1. amorphous InGaZnO4 of low density (5.53 g/cm³), O atom (bonded to 3 In; to 3 In and 1 Zn without the defect; 2.47 Å from the defect) at an O vacancy holding one H (charge -1; as H on metal; the missing O was bonded to 4 In; nearest metals In at 1.9 Å, In at 2.0 Å, In at 2.5 Å, In at 2.7 Å and Ga at 3.6 Å): LAK on r2SCAN geometries (remark: such values missed their lab check; a learned potential made the glass; metals trap two of the electrons, and in HSE06 such forms are almost never as stable as charge +1; includes a lasting rearrangement of the glass) oxygen-17 quadrupolar coupling C_Q -4.08 MHz